We ran transition-state theory on r2SCAN+rVV10 on H2 adsorbed on amorphous SiO2 with 4.1 OH per nm², carrying the product of O-H* + MoCp2H2 → O-MoH(C5H5)2* + H2 (surface cell area 1.45 nm²) (remark: not checked against measurements; one patch of a glass that a learned potential made; the precursor's own reaction is doubtful; the slab has a lower form) and found that its activation energy for molecular desorption from the Arrhenius equation at 250 °C is 0.04 eV, its log10(ν_des / s⁻¹) for desorption of the intact molecule at 250 °C is 13.1, its log10(k_des/s⁻¹) for molecular desorption at 150 °C is 12.6, its log10(k_des/s⁻¹) for molecular desorption at 250 °C is 12.7, its log10(k_des/s⁻¹) for molecular desorption at 350 °C is 12.7 and its log10(k_des/s⁻¹) for molecular desorption at 450 °C is 12.8.

We ran transition-state theory on optB88-vdW//r2SCAN+rVV10 on tetrakis(dimethylamido)hafnium adsorbed on a full inhibitor layer of HCOOH (bound by HCOOH → CHO2* + ½ H2; 7.6 per nm²), less one molecule per cell, on bare Ru(0001) slab (surface cell area 1.57 nm²) (remark: not checked against measurements; with estimated vibrations) and found that its activation energy for molecular desorption from the Arrhenius equation at 250 °C is 0.98 eV, its log10(k_des/s⁻¹) for molecular desorption at 150 °C is 7.4, its log10(k_des/s⁻¹) for molecular desorption at 250 °C is 9.7 and its log10(k_des/s⁻¹) for molecular desorption at 350 °C is 11.2.

We ran transition-state theory on optB88-vdW//r2SCAN+rVV10 on bis(cyclopentadienyl)dimethylhafnium adsorbed on a full inhibitor layer of (dimethylamino)trimethylsilane (bound by SiMe3(NMe2) + H* → SiC3H9* + C2H7N; 2.5 per nm²), less one molecule per cell, on amorphous HfO2 with 6.7 OH per nm² (1.19 nm² cell) (remark: not checked against measurements; one patch of a glass that a learned potential made; with estimated vibrations) and found that its activation energy for molecular desorption from the Arrhenius equation at 250 °C is 1.17 eV, its log10(k_des/s⁻¹) for molecular desorption at 150 °C is 3.9, its log10(k_des/s⁻¹) for molecular desorption at 250 °C is 6.6 and its log10(k_des/s⁻¹) for molecular desorption at 350 °C is 8.3.

We ran transition-state theory on r2SCAN+rVV10 on tetrakis(dimethylamido)hafnium adsorbed on a full inhibitor layer of aniline (bound by aniline → C6H6N* + ½ H2; 2.0 per nm²) on bare W(110) slab (surface cell area 1.48 nm²) (remark: not checked against measurements; its electronic state is in doubt; with estimated vibrations) and found that its activation energy for molecular desorption from the Arrhenius equation at 250 °C is 0.90 eV, its log10(ν_des / s⁻¹) for desorption of the intact molecule at 250 °C is 19.1, its log10(k_des/s⁻¹) for molecular desorption at 150 °C is 8.4, its log10(k_des/s⁻¹) for molecular desorption at 250 °C is 10.4 and its log10(k_des/s⁻¹) for molecular desorption at 350 °C is 11.8.

We ran transition-state theory on r2SCAN+rVV10 on HfCl4 adsorbed on a full inhibitor layer of ethanol (bound by EtOH → C2H5O* + H*; 5.1 per nm²), less one molecule per cell, on bare C54-TiSi2(001) (1.57 nm² cell) (remark: not checked against measurements; the slab has a lower form; with estimated vibrations) and found that its activation energy for molecular desorption from the Arrhenius equation at 250 °C is 0.45 eV, its log10(ν_des / s⁻¹) for desorption of the intact molecule at 250 °C is 16.5, its log10(k_des/s⁻¹) for molecular desorption at 150 °C is 11.0, its log10(k_des/s⁻¹) for molecular desorption at 250 °C is 12.1 and its log10(k_des/s⁻¹) for molecular desorption at 350 °C is 12.8.

When MoCl5 adsorbed on a full inhibitor layer of 1,2,4-triazole (bound by triazole → C2H2N3* + ½ H2; 5.6 per nm²), less one molecule per cell, on bare TiN(100) (1.78 nm² cell) is calculated with transition-state theory on rev-vdW-DF2//r2SCAN+rVV10 (remark: not checked against measurements; with estimated vibrations), the activation energy for molecular desorption from the Arrhenius equation at 400 °C is 1.26 eV, the log10(k_des/s⁻¹) for molecular desorption at 250 °C is 7.1, the log10(k_des/s⁻¹) for molecular desorption at 400 °C is 9.9 and the log10(k_des/s⁻¹) for molecular desorption at 550 °C is 11.6.

We ran transition-state theory on r2SCAN+rVV10 on tetraisopropoxohafnium adsorbed on Cu native-oxide surrogate, Cu2O(100) with 5.6 bridging OH per square nanometer (surface cell area 1.43 nm²) (remark: not checked against measurements; crowded by its periodic images; includes a rearrangement of the surface) and found that its activation energy for molecular desorption from the Arrhenius equation at 250 °C is 1.87 eV, its log10(ν_des / s⁻¹) for desorption of the intact molecule at 250 °C is 22.6, its log10(k_des/s⁻¹) for molecular desorption at 150 °C is 0.3, its log10(k_des/s⁻¹) for molecular desorption at 250 °C is 4.6, its log10(k_des/s⁻¹) for molecular desorption at 350 °C is 7.4 and its log10(k_des/s⁻¹) for molecular desorption at 450 °C is 9.5.

We ran transition-state theory on r2SCAN+rVV10 on MoO2Br2 adsorbed on a full inhibitor layer of aniline (bound by aniline → C6H6N* + ½ H2; 2.6 per nm²) on bare Mo(110) slab (surface cell area 1.54 nm²) (remark: not checked against measurements; the adsorbed precursor has a lower state, perhaps behind a barrier; the inhibitors move aside, over an unknown barrier; with estimated vibrations) and found that its activation energy for molecular desorption from the Arrhenius equation at 400 °C is 1.29 eV, its log10(ν_des / s⁻¹) for desorption of the intact molecule at 400 °C is 18.2, its log10(k_des/s⁻¹) for molecular desorption at 250 °C is 5.8, its log10(k_des/s⁻¹) for molecular desorption at 400 °C is 8.6 and its log10(k_des/s⁻¹) for molecular desorption at 550 °C is 10.3.

We ran transition-state theory on rev-vdW-DF2//r2SCAN+rVV10 on bis(cyclopentadienyl)ruthenium adsorbed on a full inhibitor layer of butanal (bound by butanal → C4H8O*; 0.9 per nm²) on amorphous Si3N4 with 4.3 NH2 and 4.3 NH per nm² (1.16 nm² cell) (remark: not checked against measurements; one patch of a glass that a learned potential made; the slab has a lower form; with estimated vibrations) and found that its activation energy for molecular desorption from the Arrhenius equation at 250 °C is 0.68 eV, its log10(k_des/s⁻¹) for molecular desorption at 150 °C is 8.2, its log10(k_des/s⁻¹) for molecular desorption at 250 °C is 9.7 and its log10(k_des/s⁻¹) for molecular desorption at 350 °C is 10.8.

When methoxytrimethylsilane adsorbed on amorphous Al2O3 with 7.2 OH per nm² (1.11 nm² cell) is calculated with transition-state theory on r2SCAN+rVV10 (remark: not checked against measurements; one patch of a glass that a learned potential made; the slab has a lower form), the activation energy for molecular desorption from the Arrhenius equation at 250 °C is 1.06 eV, the log10(ν_des / s⁻¹) for desorption of the intact molecule at 250 °C is 19.0, the log10(k_des/s⁻¹) for molecular desorption at 150 °C is 6.4, the log10(k_des/s⁻¹) for molecular desorption at 250 °C is 8.8, the log10(k_des/s⁻¹) for molecular desorption at 350 °C is 10.4 and the log10(k_des/s⁻¹) for molecular desorption at 450 °C is 11.6.

We ran transition-state theory on r2SCAN+rVV10 on bis(cyclopentadienyl)cobalt adsorbed on a full inhibitor layer of acetic acid (bound by AcOH → C2H3O2* + ½ H2; 6.7 per nm²), less one molecule per cell, on bare Cu(111) slab (surface cell area 1.48 nm²) (remark: not checked against measurements; with estimated vibrations) and found that its activation energy for molecular desorption from the Arrhenius equation at 250 °C is 0.69 eV, its log10(ν_des / s⁻¹) for desorption of the intact molecule at 250 °C is 16.5, its log10(k_des/s⁻¹) for molecular desorption at 150 °C is 8.2, its log10(k_des/s⁻¹) for molecular desorption at 250 °C is 9.8 and its log10(k_des/s⁻¹) for molecular desorption at 350 °C is 10.8.

When MoO2Cl2 adsorbed on a full inhibitor layer of acetic acid (bound by AcOH + OH* → C2H3O2* + H2O; 3.4 per nm²), less one molecule per cell, on native oxide of tungsten, modeled as amorphous WO3 with 4.1 OH per nm² (surface cell area 1.46 nm²) is calculated with transition-state theory on r2SCAN+rVV10 (remark: not checked against measurements; one patch of a glass that a learned potential made; with estimated vibrations), the activation energy for molecular desorption from the Arrhenius equation at 400 °C is 0.77 eV, the log10(ν_des / s⁻¹) for desorption of the intact molecule at 400 °C is 17.4, the log10(k_des/s⁻¹) for molecular desorption at 250 °C is 9.9, the log10(k_des/s⁻¹) for molecular desorption at 400 °C is 11.6 and the log10(k_des/s⁻¹) for molecular desorption at 550 °C is 12.7.

When MoCl5 adsorbed on a full inhibitor layer of acetic acid (bound by AcOH + OH* → C2H3O2* + H2O; 3.9 per nm²) on a-Ta2O5 (4.7 OH/nm²) (surface cell area 1.27 nm²) is calculated with transition-state theory on optB88-vdW//r2SCAN+rVV10 (remark: not checked against measurements; one patch of a glass that a learned potential made; the slab has a lower form; with estimated vibrations), the activation energy for molecular desorption from the Arrhenius equation at 400 °C is 1.36 eV, the log10(k_des/s⁻¹) for molecular desorption at 250 °C is 3.8, the log10(k_des/s⁻¹) for molecular desorption at 400 °C is 6.7 and the log10(k_des/s⁻¹) for molecular desorption at 550 °C is 8.6.

When HfCl4 adsorbed on a full inhibitor layer of aniline (bound by aniline + OH* → C6H6N* + H2O; 3.8 per nm²), less one molecule per cell, on amorphous RuO2 film on Ru(0001) bearing 3.8 OH/nm² (model of the native oxide on Ru) (surface cell area 1.57 nm²) is calculated with transition-state theory on r2SCAN+rVV10 (remark: not checked against measurements; its electronic state is in doubt; one patch of a glass that a learned potential made; with estimated vibrations), the activation energy for molecular desorption from the Arrhenius equation at 250 °C is 1.50 eV, the log10(ν_des / s⁻¹) for desorption of the intact molecule at 250 °C is 18.7, the log10(k_des/s⁻¹) for molecular desorption at 150 °C is 0.8, the log10(k_des/s⁻¹) for molecular desorption at 250 °C is 4.2 and the log10(k_des/s⁻¹) for molecular desorption at 350 °C is 6.6.